compound  symmetry  case  theory  remark  result
SiO2/GaN (polar faces)  -  O vacancy (charge 0; 2.7 Å into the amorphous SiO2 from the interface at the N face (000-1) of GaN; nearest its centre are Si at 0.9 Å, Si at 1.7 Å and O at 1.8 Å) in a stack  PBEsol on HSE06 geometries  atoms' shifts narrowly missed their lab check; one small model of the interface  defect-induced O 1s BE shift in the initial-state approximation (one atom, 2.6 Å from the defect center) 0.19 eV; mean initial-state O 1s core-level shift (CLS) in binding energy due to the defect for 2 atoms at 2.8 Å from its centre 0.21 eV; defect-induced O 1s BE shift in the initial-state approximation (one atom, 3.1 Å from the defect center) 0.07 eV; defect-induced Si 2p BE shift in the initial-state approximation (one atom, 3.2 Å from the defect center) 0.92 eV; defect-induced Ga 2p BE shift in the initial-state approximation (one atom, 3.2 Å from the defect center) 0.17 eV; defect-induced Si 2p BE shift in the initial-state approximation (one atom, 3.3 Å from the defect center) 0.19 eV
ordered Hf0.5Zr0.5O2  Pc, #7  complex formed by substitutional yttrium on the zirconium site and substitutional tungsten on the hafnium site, polar orthorhombic phase, Hf and Zr in alternate (001) planes, charge -1, spin 1, about C1 symmetry, nucleus: Hf with 7 O at 2.05 to 2.24 Å, 3.52 Å from the atom with the most spin  DD-PBE0 on HSE06 geometries  -  Voronoi spin population of the atom 0.003 electrons
zircon (ZrSiO4)  -  substitutional phosphorus on the silicon site, net spin 0 μB at charge +1 and 1 μB at charge 0  HSE06 hybrid DFT  one charge is never the lowest (negative U); from an extrapolated curve; such values missed their lab check  Franck–Condon shift dFC in charge state 0, from the geometry of charge state +1 0.74 eV; Huang–Rhys factor for lattice relaxation after the charge-state change +1 → 0, evaluated in charge state 0 12
interstitial molecular N2 in amorphous In-Ga-Zn-O with In:Ga:Zn of 2:2:1  -  mean over sites beside voids  r²SCAN + transition-state theory  a learned potential made the glass; not checked against measurements; a lower hop is often missed; one hop doesn't show how mobile it is  log10 of the per-second rate of N2 relocation over the lowest barrier, 0 charge state, 100 °C -3.7; log10 of the per-second rate of N2 relocation over the lowest barrier, 0 charge state, 250 °C 0.9; log10 of the per-second rate of N2 relocation over the lowest barrier, 0 charge state, 400 °C 3.5
gas-phase dissociation Co(allyl)(CO)2 → Co(allyl)(CO) + CO  -  -  CCSD(T)//ωB97X-D3(BJ)  not checked against measurements; some of this molecule's thresholds have a large triples correction  bond dissociation energy at 0 K 2.17 eV
amorphous In-Ga-Zn oxide (In:Ga:Zn = 1:3:6)  -  O atom (bonded to 2 Ga and 1 Zn; 3.79 Å from the defect) at interstitial H (charge -1; as H on metal; nearest metals Zn at 1.7 Å, Ga at 1.9 Å, Zn at 2.1 Å, Ga at 2.4 Å and Zn at 2.9 Å)  r2SCAN meta-GGA  such values missed their lab check; a learned potential made the glass; usually not the lowest form at this charge  C_Q (e²qQ/h) of ¹⁷O 4.72 MHz; ηQ 0.60
tetragonal NbAl3 (niobium trialuminide)  I4/mmm, #139  bismuth diffusion by exchange with a vacancy, on Al's site, paired with a vacancy of Al  RPBE on r²SCAN geometries  not checked against measurements  Eb(solute–vacancy), with Eb > 0 for attraction 0.83 eV
amorphous mixed oxide of indium, gallium and zinc in the atomic proportions 1:3:2  -  O atom (bonded to 1 In, 1 Ga and 2 Zn; 3.81 Å from the defect) at interstitial H (charge +1; as a hydroxyl; nearest metals Ga at 2.4 Å, Ga at 2.5 Å, Ga at 2.5 Å, Zn at 2.6 Å and In at 3.1 Å)  r2SCAN meta-GGA  such values missed their lab check; a learned potential made the glass  C_Q (e²qQ/h) of ¹⁷O -2.17 MHz; ηQ 0.53